Calculated properties

compound; symmetry; functional; result; lab value
barium gold gallium germanide (BaAuGa2Ge); I4mm; r²SCAN; formation energy -0.58 eV per atom; -
WCr2Rh9; R3m; r²SCAN; "mean Bader basin volume (W) 12.9 Å³; mean Bader basin volume (Cr) 9.7 Å³; mean Bader basin volume (Rh) 14.7 Å³"; -
La8Ir3Pt2 intermetallic; P-1; r²SCAN; states at the Fermi level 0.76 per eV per atom; -
La6PtS5; C2/m; r²SCAN+rVV10; bulk modulus 82 GPa; -
scandium titanium nitride (ScTi2N2); Immm; r²SCAN; "wavelength (dip in reflectance) 570 nm; reflectance (dip in reflectance) 42 %"; -
HfZr2 intermetallic; Cmcm; r²SCAN; states at the Fermi level 0.74 per eV per atom; -
Ba2AgBi3 intermetallic; Pmm2; r²SCAN+rVV10; states at Fermi level with spin-orbit coupling 0.37 per eV per atom; -
RbAg2PO4; I-42m; r²SCAN; electron effective mass 0.41 electron masses; -
AgTaO2(SeO3); Pbcm; r²SCAN; formation energy -1.73 eV per atom; -
La6NiGa2 intermetallic; P-62m; r²SCAN; formation energy -0.36 eV per atom; -
orthorhombic perovskite sodium iron trifluoride; -; r²SCAN+U; magnetic moment 0.00 μB per atom; -
calcium copper silicide (Ca3Cu4Si4); Immm; r²SCAN; "electrons per atom (filled shells, Cu 3d) 9.7; band centre from the Fermi level (filled shells, Cu 3d) -3.13 eV; electrons per atom (filled shells, Si 3p) 3.6; band centre from the Fermi level (filled shells, Si 3p) -2.42 eV"; -
plumboselite (Pb3O2(SeO3)); Cmc21; r²SCAN+rVV10; "energy above hull 0.0 meV/atom; cohesive energy 4.15 eV/atom; density 8.08 g/cm³; formation energy with spin-orbit coupling -1.144 eV/atom"; density = 7.98 g/cm³ (orthorhombic, single crystal, calculated from X-ray cell)
La6Si2C; P21/c; r²SCAN; site moments (C) -0.06 μB; -
Ba3(AsO4)2; R-3m; r²SCAN; "mean Bader basin volume (Ba) 23.0 Å³; mean Bader basin volume (As) 7.6 Å³; mean Bader basin volume (O) 15.2 Å³"; -
Hf2Pd5Pt5 intermetallic; C2/m; r²SCAN; states at Fermi level with spin-orbit coupling 0.63 per eV per atom; -